DFT results

According to r2SCAN+rVV10, RbNbCl6 (C2/c) has a calculated direct gap Eg^dir of 2.49 eV.
According to r2SCAN+rVV10, RbGaBr₄ (Pnma) has a Ga–Br nearest-neighbor distance of 2.33 Å and a Rb–Br nearest-neighbor distance of 3.48 Å.
At the r2SCAN + SOC level, CaCuTeF (P4/nmm) shows an energy separation of the spin-split valence bands of 0.00 meV, a spin-splitting parameter α of the valence band of 0.00 eV Å, a spin-splitting energy ΔE (CB) of 0.00 meV and a k-linear conduction-band spin-splitting coefficient of 0.00 eV Å.
At the r2SCAN+U level, CaCoTeO₆ (Cc) shows a C46 of 14.4 GPa.
At the r2SCAN+rVV10 level, HgAl₂Te₄ (I4̄) shows a C11 of 49.2 GPa, a C12 of 21.6 GPa, a C13 of 28.1 GPa, a C33 of 49.2 GPa, a C44 of 26.9 GPa and a C66 of 23.2 GPa.
At the r2SCAN level, SrAu₄Sn₁₂ (Im3̄) shows a gold 5d occupation number per atom of 9.5, an occupied Au 5d band center relative to the Fermi level of -5.37 eV, a tin 5s occupation number per atom of 1.6, an occupied Sn 5s band center relative to the Fermi level of -7.09 eV, a tin 5p occupation number per atom of 2.7 and an occupied Sn 5p band center relative to the Fermi level of -2.87 eV.
According to HSE06, GdMoO₄F (P2₁/c) has a calculated direct gap Eg^dir of 5.43 eV.
According to r2SCAN, europium chlorapatite (Eu₅(PO₄)₃Cl) has a bulk-to-shear modulus ratio of 1.90, a longitudinal wave speed cL of 4.73 km/s, a transverse speed of sound of 2.63 km/s, an average acoustic velocity of 2.93 km/s, a ΘD of 358 K and an amorphous limit of the lattice thermal conductivity of 0.94 W/m-K.
At the r2SCAN+rVV10 level, stannite Ag₂CdGeSe₄ (I4̄2m) shows a valence-band separation Ev1 − Ev2 of 0.00 eV.
At the r2SCAN + SOC level, SrAg2FeF8 (P2/m) shows an orbital magnetic moment of silver with spins along the b axis of 0.039 μ_B, an orbital magnetic moment of iron with spins along the b axis of 0.008 μ_B, an Ag orbital magnetic moment (spin quantization axis along [−0.13 0 1]) of 0.056 μ_B and a Fe orbital magnetic moment (spin quantization axis along [−0.13 0 1]) of 0.008 μ_B.
According to r2SCAN, the 193Ir Mössbauer spectrum of FeIr₃Zn₂ (Cmmm) has a mean isomer shift δ with respect to metallic iridium of -0.70 mm/s.
At the HSE06 level, C₃₂H₂₄N₆O₂ (P1̄) shows a calculated direct gap Eg^dir of 3.94 eV and a calculated fundamental gap including spin–orbit effects of 3.92 eV.
At the r2SCAN+rVV10 level, GaPoCl (Pnnm) shows an electron effective mass along c of 0.13 m₀, an electron effective mass along a of 0.30 m₀ and an electron effective mass me* along the b direction of 0.48 m₀.
At the r2SCAN level, Fe15Pd (Pm-3m) shows an intraband plasma frequency of 5.65 eV, a root mean square (RMS) electron velocity on the Fermi surface of 4.75 ×10⁵ m/s, a product of resistivity and mean free path of 9.86 ×10⁻¹⁶ Ω m² and a spin polarisation of the current of 52 %.
According to r2SCAN, SmCr₂B₆ (Immm) has a formation enthalpy of -0.54 eV/atom.
According to r2SCAN+rVV10, C₉H₉Cl₂NO (P1̄) has a dE_g/dP of -69.4 meV/GPa, a calculated derivative of the band gap with respect to ln V of 0.75 eV, a calculated rate of change of the minimum vertical gap with the natural logarithm of volume of 0.75 eV and a bulk modulus of elasticity of 10.8 GPa.
According to r2SCAN, Sc6AsP2Se3 (C2/m) has a ρλ figure of merit along the worst transport axis of 29.1 ×10⁻¹⁶ Ω m².
At the r2SCAN level, Ca₅Sn (Cmmm) shows a lightness in the CIE L*a*b* color space of 76, a CIELAB a* of -3, a b* coordinate in CIELAB colour space of 6 and a CIELAB chroma C* of 6.
At the r2SCAN level, MgZn₆Ga (Pmm2) shows a lightness in the CIE L*a*b* color space of 91, a CIELAB a* of 1, a b* coordinate in CIELAB colour space of -3 and a CIELAB chroma C* of 3.
At the r2SCAN+rVV10 level, AgCuZnGeTe₄ (I4̄) shows a germanium 4s occupation number per atom of 1.5, an occupied Ge 4s band center relative to the Fermi level of -9.77 eV, a germanium 4p occupation number per atom of 2.4, a tellurium 5s occupation number per atom of 1.8, an occupied Te 5s band center relative to the Fermi level of -11.76 eV and a tellurium 5p occupation number per atom of 4.6.
At the r2SCAN+rVV10 level, RbThSe₂F (P2₁/m) shows a Th NQCC (absolute value) of 1358 MHz, a highest Th NQR frequency of 360 MHz, a Vzz(F) of 1.15 ×10²¹ V/m² and an asymmetry parameter η of the F EFG tensor of 0.72.
According to r2SCAN+rVV10, C₁₀H₁₃ClO₂ (P2₁) has a dE_g/dP of -68.0 meV/GPa, a calculated derivative of the band gap with respect to ln V of 0.83 eV, a calculated rate of change of the minimum vertical gap with the natural logarithm of volume of 0.84 eV and a bulk modulus of elasticity of 12.3 GPa.
According to HSE06, RaEuTe₂ (R3̄m) has a calculated band gap of 1.46 eV.
According to r2SCAN, AgPdMoO₅ (C2/c) has a site-resolved magnetic moment (Ag) of 0.14 μ_B and a site-resolved magnetic moment (Pd) of 0.31 μ_B.
According to r2SCAN+rVV10, Na₂NpCl₅ (Cmcm) has a hull distance of 108 meV/atom, a cohesive energy per atom of 3.95 eV/atom, a density ρ of 3.13 g/cm³ and a SOC-corrected formation energy of -2.203 eV/atom.
According to r2SCAN, RuRh₄ (I4/m) has a Vzz(Ru) of 0.26 ×10²¹ V/m², an asymmetry parameter η of the Ru EFG tensor of 0.00, a Ru NQCC (absolute value) of 2.86 MHz, a highest Ru NQR frequency of 0.857 MHz, a Vzz(Rh) of -0.28 ×10²¹ V/m² and an asymmetry parameter η of the Rh EFG tensor of 0.00.
At the r2SCAN level, GdSn3 (Pm-3m) shows a C11 of 76.8 GPa, a C12 of 54.8 GPa and a C44 of 30.1 GPa.
At the r2SCAN level, Rb₂HgAcF₈ (P1̄) shows a mean Bader charge on rubidium atoms of 0.91 e, a mean Bader charge on mercury atoms of 1.61 e, a mean Bader charge on actinium atoms of 2.48 e and a mean Bader charge on fluorine atoms of -0.74 e.
According to r2SCAN, Zr₇Te (Fm3̄m) has an imaginary dielectric function ε2 (interband only) at 3 eV of 18 and an imaginary dielectric function ε2 (interband only) at 5 eV of 8.1.
At the r2SCAN shifted to the HSE06 gap level, Li₂Zr₂Ir₂SnGe (P4̄m2) shows a calculated absorption onset relative to the band gap of 0.49 eV, an optical absorption edge at 10 μm⁻¹ (direct transitions only) of 2.67 eV, a direct-transition absorption coefficient α(589 nm) of 0.00 per μm and an ideal solar cell efficiency for a 0.5 μm thick absorber with direct absorption only of 9.1 %.
According to r2SCAN, MgGa₂TeS₆ (C2/c) has a Ga–S nearest-neighbor distance of 2.25 Å, a Te–S nearest-neighbor distance of 2.49 Å and a Mg–S nearest-neighbor distance of 2.51 Å.
According to HSE06, KLiPu₂S₄ (Cmcm) has a calculated direct gap Eg^dir of 1.57 eV.